Computed values

Within r2SCAN, a disordered solid solution of GaN0.964As0.036 in F-43m is found to have a mixing enthalpy of 49.3 meV per atom, an alloy interaction parameter of 2.813 eV per shared site, a density ρ of 6.10 g/cm3 and an excess volume relative to Vegard's law of -0.1 %.
Within r2SCAN+rVV10, a disordered solid solution of Mo0.25Nb0.75Se2 in R3m is found to have a mixing enthalpy of 9.8 meV per atom, an alloy interaction parameter of 0.157 eV per shared site, a net spin magnetic moment per atom of 0.08 μB per atom, a density ρ of 6.38 g/cm3 and an excess volume relative to Vegard's law of -0.8 %.
Within r2SCAN, a random alloy of Nb3Te0.25Ga0.75 in Pm-3n is found to have a mixing enthalpy of -6.3 meV per atom, an alloy interaction parameter of -0.134 eV per shared site, a density ρ of 8.60 g/cm3 and an excess volume relative to Vegard's law of 0.2 %.
A disordered solid solution of GaP0.375As0.625 in P63mc was studied in r2SCAN, where its mixing enthalpy equals 5.6 meV per atom, its alloy interaction parameter equals 0.048 eV per shared site, its density ρ equals 4.89 g/cm3 and its excess volume relative to Vegard's law equals -0.1 %.
A disordered solid solution of ZnGe0.25Si0.75P2 in I-42d was studied in r2SCAN, where its mixing enthalpy equals 0.9 meV per atom, its alloy interaction parameter equals 0.020 eV per shared site, its density ρ equals 3.61 g/cm3 and its excess volume relative to Vegard's law equals 0.0 %.
Within r2SCAN, a disordered solid solution of Lu1.5In0.5Si2O7 in C2/m is found to have a mixing enthalpy of 2.7 meV per atom, an alloy interaction parameter of 0.080 eV per shared site, a density ρ of 5.94 g/cm3 and an excess volume relative to Vegard's law of 0.0 %.
Within r2SCAN, a disordered solid solution of InGdO3 in Ia-3 is found to have a mixing enthalpy of 44.2 meV per atom, an alloy interaction parameter of 0.442 eV per shared site, a net spin magnetic moment per atom of 0.00 μB per atom, a density ρ of 7.37 g/cm3 and an excess volume relative to Vegard's law of 0.3 %.
Within r2SCAN, a disordered solid solution of In1.5Dy0.5O3 in Ia-3 is found to have a mixing enthalpy of 26.0 meV per atom, an alloy interaction parameter of 0.346 eV per shared site, a density ρ of 7.38 g/cm3 and an excess volume relative to Vegard's law of 0.2 %.
A disordered solid solution of RuAl0.5Hf0.5 in Pm-3m was studied in r2SCAN, where its mixing enthalpy equals -8.9 meV per atom, its alloy interaction parameter equals -0.071 eV per shared site, its density ρ equals 11.21 g/cm3 and its excess volume relative to Vegard's law equals 0.8 %.
Within r2SCAN+U, a disordered solid solution of Gd0.75Ca0.25TiO3 in Pnma is found to have a mixing enthalpy of 1.1 meV per atom, an alloy interaction parameter of 0.030 eV per shared site, a net spin magnetic moment per atom of 0.90 μB per atom, a density ρ of 6.35 g/cm3 and an excess volume relative to Vegard's law of 0.2 %.
Within r2SCAN+rVV10, a disordered solid solution of Sb2S1.875Se1.125 in Pnma is found to have a mixing enthalpy of 5.1 meV per atom, an alloy interaction parameter of 0.036 eV per shared site, a density ρ of 5.02 g/cm3 and an excess volume relative to Vegard's law of 0.6 %.
A disordered solid solution of GeSe0.75Te0.25 in Pnma was studied in r2SCAN+rVV10, where its mixing enthalpy equals 13.2 meV per atom, its alloy interaction parameter equals 0.141 eV per shared site, its density ρ equals 5.45 g/cm3 and its excess volume relative to Vegard's law equals 2.2 %.
Within r2SCAN, a random alloy of Cu0.254Ag0.746 in Fm-3m is found to have a mixing enthalpy of 82.4 meV per atom, an alloy interaction parameter of 0.435 eV per shared site, a density ρ of 10.1 g/cm3 and an excess volume relative to Vegard's law of 1.5 %.
Within r2SCAN+rVV10, a disordered solid solution of Pb0.489Sr0.511Se in Fm-3m is found to have a mixing enthalpy of 7.8 meV per atom, an alloy interaction parameter of 0.062 eV per shared site, a density ρ of 6.28 g/cm3 and an excess volume relative to Vegard's law of 0.3 %.
A disordered solid solution of Sr2V0.733Rh0.267O4 in I4/mmm was studied in r2SCAN+U, where its mixing enthalpy equals -26.6 meV per atom, its alloy interaction parameter equals -0.951 eV per shared site, its net spin magnetic moment per atom equals 0.07 μB per atom, its density ρ equals 5.42 g/cm3 and its excess volume relative to Vegard's law equals -1.0 %.
Within r2SCAN, a random alloy of Ga1.5Al0.5O3 in R-3c is found to have a mixing enthalpy of 8.1 meV per atom, an alloy interaction parameter of 0.108 eV per shared site, a density ρ of 5.90 g/cm3 and an excess volume relative to Vegard's law of 0.1 %.
Within r2SCAN+rVV10, a disordered solid solution of Ga0.867Mn0.133Sb in F-43m is found to have a mixing enthalpy of 8.1 meV per atom, an alloy interaction parameter of 0.140 eV per shared site, a net spin magnetic moment per atom of 0.27 μB per atom, a density ρ of 5.51 g/cm3 and an excess volume relative to Vegard's law of 0.1 %.
Within r2SCAN, a random alloy of V2.25Mo0.75B2 in P4/mbm is found to have a mixing enthalpy of -32.2 meV per atom, an alloy interaction parameter of -0.286 eV per shared site, a density ρ of 6.79 g/cm3 and an excess volume relative to Vegard's law of 0.3 %.
Within r2SCAN+rVV10, a random alloy of WS0.222Se1.778 in P63/mmc is found to have a mixing enthalpy of 1.0 meV per atom, an alloy interaction parameter of 0.015 eV per shared site, a density ρ of 8.99 g/cm3 and an excess volume relative to Vegard's law of 0.2 %.
Within r2SCAN+rVV10, a disordered solid solution of Bi1.429Sb2.571GeTe7 in P-3m1 is found to have a mixing enthalpy of 0.7 meV per atom, an alloy interaction parameter of 0.009 eV per shared site, a density ρ of 6.74 g/cm3 and an excess volume relative to Vegard's law of 0.3 %.
A random alloy of GeSe0.208S1.792 in Fdd2 was studied in r2SCAN+rVV10, where its mixing enthalpy equals 2.1 meV per atom, its alloy interaction parameter equals 0.034 eV per shared site, its density ρ equals 3.15 g/cm3 and its excess volume relative to Vegard's law equals 0.1 %.
Within r2SCAN+rVV10, a disordered solid solution of In0.104Ga0.896Se in R3m is found to have a mixing enthalpy of 5.0 meV per atom, an alloy interaction parameter of 0.108 eV per shared site, a density ρ of 5.09 g/cm3 and an excess volume relative to Vegard's law of 0.1 %.
A disordered solid solution of Zn0.375Mg0.625GeP2 in I-42d was studied in r2SCAN, where its mixing enthalpy equals 10.6 meV per atom, its alloy interaction parameter equals 0.181 eV per shared site, its density ρ equals 3.41 g/cm3 and its excess volume relative to Vegard's law equals 0.0 %.
Within r2SCAN, a disordered solid solution of Sr0.743Ba0.257O2 in I4/mmm is found to have a mixing enthalpy of 7.2 meV per atom, an alloy interaction parameter of 0.114 eV per shared site, a density ρ of 4.89 g/cm3 and an excess volume relative to Vegard's law of 2.7 %.